Simulation summary

- BiIn2S4 (#126): r2SCAN+rVV10 energy separation between the two highest valence bands 0.00 eV
- BaPbHgO2Br2 (Cm): r2SCAN+rVV10 energy separation between the two highest valence bands 0.27 eV
- ScAl2CON (R-3m): DFT (r2SCAN) energy separation between the two highest valence bands 0.00 eV
- KBBr3 (#14): r2SCAN+rVV10 energy separation between the two highest valence bands 0.00 eV
- LaBiTe (#62): r2SCAN+rVV10 energy separation between the two highest valence bands 0.40 eV
- Cs2SiSeS2 (#12): r2SCAN+rVV10 energy separation between the two highest valence bands 0.00 eV
- C6H4N10S2Zn (#15): r2SCAN+rVV10 energy separation between the two highest valence bands 0.00 eV
- Cs2LaBiSe4 (#10): r2SCAN+rVV10 energy separation between the two highest valence bands 0.39 eV
- RbNaPtS2 (#36): DFT (r2SCAN) energy separation between the two highest valence bands 0.00 eV
- InAl3As4 (P-43m): DFT (r2SCAN) energy separation between the two highest valence bands 0.00 eV
- CsAlP2Se7 (#5): r2SCAN+rVV10 energy separation between the two highest valence bands 0.08 eV
- Tl2BaTe2 (#166): r2SCAN+rVV10 energy separation between the two highest valence bands 0.87 eV
- HfMo2O8 (P-3m1): r2SCAN+rVV10 energy separation between the two highest valence bands 0.00 eV
- C13H16ClN3O2S (#2): r2SCAN+rVV10 energy separation between the two highest valence bands 0.04 eV
- Cs3LaPm2Te6 (C2/m): r2SCAN+rVV10 energy separation between the two highest valence bands 0.00 eV
- RaLa2PtO5 (P4/mbm): DFT (r2SCAN) energy separation between the two highest valence bands 0.11 eV
- Sr2ScTaS6 (P21/c): DFT (r2SCAN) energy separation between the two highest valence bands 0.00 eV
- Ca4N2Te (#63): DFT (r2SCAN) energy separation between the two highest valence bands 0.00 eV
- Ra3Te2Se (P-3m1): r2SCAN+rVV10 energy separation between the two highest valence bands 0.00 eV
- rhombohedral tricalcium silicate (#160): DFT (r2SCAN) energy separation between the two highest valence bands 0.00 eV
- RbPbVO5 (C2/c): DFT (r2SCAN) energy separation between the two highest valence bands 0.00 eV
- CaCd3F8 (#221): DFT (r2SCAN) energy separation between the two highest valence bands 0.00 eV
- BaSnP2Se8 (#147): r2SCAN+rVV10 energy separation between the two highest valence bands 0.33 eV
- CaV2O6 (C2/m): DFT (r2SCAN) energy separation between the two highest valence bands 0.13 eV
- TlAg2RhF8 (#10): DFT (r2SCAN) energy separation between the two highest valence bands 0.14 eV
- Ce2ThO6 (#71): DFT (r2SCAN) energy separation between the two highest valence bands 0.01 eV
- Ba2SrTeO6 (#148): DFT (r2SCAN) energy separation between the two highest valence bands 0.04 eV
- C8H5ClN2O2 (#14): r2SCAN+rVV10 energy separation between the two highest valence bands 0.00 eV
- Mg2ZnS3 (#9): DFT (r2SCAN) energy separation between the two highest valence bands 0.00 eV
- rubidium trisulfide (#36): r2SCAN+rVV10 energy separation between the two highest valence bands 0.11 eV
- Bi2ZnF8 (#12): DFT (r2SCAN) energy separation between the two highest valence bands 0.17 eV
- Rb3CuSe2 (#167): r2SCAN+rVV10 energy separation between the two highest valence bands 0.00 eV